hydroxylated α-Al₂O₃(0001) termination with 15.3 μ-OH/nm², Al atom (in CH3AlClO3; bonded to C and Cl, and to 3 O of the surface) of the adsorbed product of the step O-AlMeCl* + O3 → O-AlCl(CH2-OOOH)* (earlier: AlMe2Cl monomer binds at O-H and loses Me as CH4), areal coverage of 0.73 per square nanometer by HSE06 ΔSCF on r2SCAN+rVV10 geometries (remark: its lab check passed, but had no case like this; its calibration, in a metal, may not carry over; the product may have lower forms) → BE(Al 2p3/2) relative to E_vac of the surface prior to adsorption (single-line experimental calibration) 77.97 eV
Si₀.₅Ge₀.₅(100)-(2×1):H with one H per dimer atom, Al atom (in C2H6Al; bonded to 2 C, and to Si of the surface) of the adsorbed product of the step Si-H* + AlMe3 → Si-AlMe2* + CH4, areal coverage of 0.82 per square nanometer by PBEsol ΔSCF on r2SCAN+rVV10 geometries (remark: its lab check passed, but had no case like this; one random arrangement of the alloy; its calibration, in a metal, may not carry over; the product may have lower forms) → BE(Al 2p3/2) relative to E_vac of the surface prior to adsorption (single-line experimental calibration) 77.92 eV
hydroxylated m-HfO₂(1̄11) slab with 2.3 singly coordinated and 2.3 bridge-bonded OH groups per nm² of surface, Al atom (in C3H8AlO2; bonded to 2 O, and to 2 O of the surface) of the adsorbed product of the step O-AlMe(OiPr)* + H2O → O-Al(OH)(OiPr)* + CH4 (earlier: AlMe2(OiPr) monomer binds at O-H and loses Me as CH4), areal coverage of 0.76 per square nanometer by HSE06 ΔSCF on r2SCAN+rVV10 geometries (remark: its lab check passed, but had no case like this; its calibration, in a metal, may not carry over; the product may have lower forms) → BE(Al 2p3/2) relative to E_vac of the surface prior to adsorption (single-line experimental calibration) 78.95 eV
bare AlN(10-10), surface Al atom (bonded to 3 N, and to N of the adsorbate; level with the adsorbate-free surface's top heavy atom; Al-N 1.85 to 1.97 Å, Al-adsorbate N 1.95 Å) beside reacted Ta(NMe2)5 (split into C8H24N4Ta (on Al and N) and C2H6N (on Al)), coverage 0.59 per nm² by HSE06 ΔSCF on r2SCAN+rVV10 geometries (remark: its lab check passed, but had no case like this; its calibration, in a metal, may not carry over; other products may be lower) → BE(Al 2p3/2) relative to E_vac of the surface prior to adsorption (single-line experimental calibration) 78.51 eV
bare Al(111), surface Al atom (bonded to 9 Al, and to Ti of the adsorbate; 0.1 Å below the adsorbate-free surface's top heavy atom; one of 2 alike) beside the adsorbed product of the step TiCl4 → TiCl3* + Cl*, coverage 0.91 per nm² by RPBE ΔSCF on r2SCAN+rVV10 geometries (remark: its lab check passed, but had no case like this; the product may have lower forms) → EB(Al 2p3/2) (EF = 0, calibrated to one experimental line) 72.41 eV, ΔBE(Al 2p3/2) vs. the substrate peak -0.23 eV
monoclinic ZrO₂(001) hydroxylated to 7.5 bridged OH groups/nm², Al atom (in AlCl2; bonded to 2 Cl, and to 3 O of the surface) of the adsorbed product of the step O-H* + AlCl3 → O-AlCl2* + HCl, areal coverage of 0.93 per square nanometer by PBEsol ΔSCF on r2SCAN+rVV10 geometries (remark: its lab check passed, but had no case like this; its calibration, in a metal, may not carry over; the product may have lower forms) → BE(Al 2p3/2) relative to E_vac of the surface prior to adsorption (single-line experimental calibration) 78.92 eV
NH₂-, OH- and NH-terminated amorphous Si₂N₂O (1.7, 3.4 and 3.4 per nm², respectively), Al atom (bonded to 3 Cl, and to O of the surface) of intact adsorbed AlCl3, areal coverage of 0.85 per square nanometer by HSE06 ΔSCF on r2SCAN+rVV10 geometries (remark: its lab check passed, but had no case like this; one small patch, and a learned potential made the glass; the surface is metastable, as it has a lower form; its calibration, in a metal, may not carry over; a bond of the surface opens) → BE(Al 2p3/2) relative to E_vac of the surface prior to adsorption (single-line experimental calibration) 78.97 eV
(101)-oriented α-cristobalite SiO₂ with surface concentrations of 2.4 × 10¹⁴ OSi(CH3)3/cm² and 2.4 × 10¹⁴ OH/cm², Al atom (bonded to H and 2 C, and to O of the surface) of intact adsorbed AlHMe2, areal coverage of 0.61 per square nanometer by PBEsol ΔSCF on r2SCAN+rVV10 geometries (remark: its lab check passed, but had no case like this; one of several forms of this termination; its calibration, in a metal, may not carry over) → BE(Al 2p3/2) relative to E_vac of the surface prior to adsorption (single-line experimental calibration) 77.43 eV
bare (110) face of NiAl, surface Al atom (bonded to 6 Ni and 2 Al, and to Cl of the adsorbate; 0.1 Å above the adsorbate-free surface's top heavy atom) beside intact adsorbed WOCl4, areal coverage of 1.08 per square nanometer by r2SCAN ΔSCF on r2SCAN+rVV10 geometries (remark: its lab check passed, but had no case like this; partly dissociated, with a bond stretched by over 18%; its calibration, in a metal, may not carry over) → EB(Al 2p3/2) (EF = 0, calibrated to one experimental line) 72.83 eV
O-terminated TiN(111) (1 ML of O on the sites of the next N layer, with H on one third of the O atoms), Al atom (in C2H6Al; bonded to 2 C, and to 2 O of the surface) of the adsorbed product of the step O-H* + AlMe3 → O-AlMe2* + CH4, areal coverage of 1.08 per square nanometer by PBEsol ΔSCF on r2SCAN+rVV10 geometries (remark: its lab check passed, but had no case like this; an idealized termination; its calibration, in a metal, may not carry over; the product may have lower forms) → EB(Al 2p3/2) (EF = 0, calibrated to one experimental line) 73.51 eV
bare Cu(111) surface, Al atom (in C4H10AlO; bonded to O and C, and to 3 Cu of the surface) of the adsorbed product of the step AlMe2(OiPr) → AlMe(OiPr)* + Me*, areal coverage of 1.14 per square nanometer by r2SCAN ΔSCF on r2SCAN+rVV10 geometries (remark: its lab check passed, but had no case like this; its calibration, in a metal, may not carry over; the product may have lower forms) → EB(Al 2p3/2) (EF = 0, calibrated to one experimental line) 72.84 eV